monoclinic La$_3$Pd$_4$Ga$_7$ (20$\bar{1}$) (space group C2/m) | DFT (r2SCAN) | γ$_{surf}$: 1.04 J/m2
orthorhombic Sr$_3$Ag$_2$In$_3$ (010) (space group Cmcm) | DFT (r2SCAN) | γ$_{surf}$: 0.49 J/m2